Calculated properties

[MS-B86bl] CsCl-type IrAl, vanadium substitutional on Ir, substituted fraction x = 1/16 (remark: doubtful: it includes the strain energy of another functional's geometry): substitution energy = 1.1 eV
[HSE06] Y2FeIr4P3 in C222, Au substituting for Ir (site 2 of 3), 1 in 12: substitution energy = 2.4 eV
[PET-OMat-S (machine-learned potential)] Ba2Au4AgZn3 in C222, K_Ba center, substituted fraction x = 1/6: substitution energy = 1.2 eV
[r²SCAN+D3(BJ)] Zr5Sn3Si in P63/mcm, Ga_Si center, substituted fraction x = 1/4: substitution energy = 0.4 eV